CdMg5S3Te3 (P3m1) was studied in PET-OMAD-S (machine-learned potential), where its volume per atom equals 27.7 Å3/atom. Within PET-OMAD-S (machine-learned potential), CHf2N (No. 12) (P-3m1 order) is found to have a volume per atom of 11.9 Å3/atom.